Calculated properties

Formula; Case; Method; Remark; Reaction energy (each species adsorbed separately) [eV]
the reaction Ru(tmm)(CO)3* + O* → Ru(CO)3* + CH2C(CH2)CH2O* on Ru(0001); tmm: trimethylenemethane; optB88-vdW//rev-vdW-DF2; this method puts whole depositions too far uphill; 0.17